First-principles data

formula, symmetry, system, functional, result
ordered Sn₀.₃₇₅Ge₀.₂₅Si₀.₃₇₅, "P3m1, #156", "Si_Sn⁰ center (site 2 of 3), relative to the pure elements, supercell of 32 atoms", SevenNet-l3i5 (machine-learned potential), ΔE_f -0.14 eV
YSb₄Te₇, "P3̄m1, #164", "Pb_Sb center (3-fold site), 1/12 substitution", rVV10, density of states N(E) averaged over approximately E_F ± 0.4 eV 0.368 states/eV per atom